## CH3CH2CHCH2 on the (0001) surface of ruthenium
rev-vdW-DF2 results
d(C_ads–Ru_surf), shortest: 2.16 Å
r(C–H) within the adsorbate: 1.15 Å
maximum C-C bond length within the adsorbate: 1.52 Å